DFT results

SOGGA gives phosphorus incorporated on the oxygen sublattice (P_O) in CdI2-type nickel dioxide (1 of 18 replaced) (remark: doubtful) a cell spin magnetic moment of 0.246 μ_B and a largest local magnetic moment (spin contribution) of 0.045 μ_B.

r²SCAN predicts that cadmium incorporated on the magnesium sublattice (Cd_Mg) (14-fold site) in CuAuRh2Mg4 in R-3m (1 of 16 replaced) has an electronic density of states near the Fermi level (within about 0.4 eV) of 0.363 states/eV per atom.

HSE06 predicts that a neutral Au-on-Ag antisite (12-fold site) in Au8Ag3In2 in Cmmm (26-atom cell) has an electronic density of states near the Fermi level (within about 0.4 eV) of 0.272 states/eV per atom.

r²SCAN predicts that Cu5Pd3 in Cmmm has an electronic density of states near the Fermi level (within about 0.4 eV) of 0.466 states/eV per atom.

HSE06 predicts that a neutral aluminum vacancy (V_Al) (4-fold site) in Al2GaCa2 in C2/m (30-atom simulation cell) has an electronic density of states near the Fermi level (within about 0.4 eV) of 0.388 states/eV per atom.

HISS predicts that a neutral silver vacancy (V_Ag) in Ag2CoSc6 in Amm2 (27-atom simulation cell) has an electronic density of states near the Fermi level (within about 0.4 eV) of 0.923 states/eV per atom.

LDA gives Al4InAs2Sb3 in R3m a theoretical HOMO-LUMO gap of 0.000 eV.

mBEEF predicts that PdLa4SeSO in P-1 (remark: doubtful: it includes the strain energy of another functional's geometry) has a formation enthalpy of -1.93 eV per atom.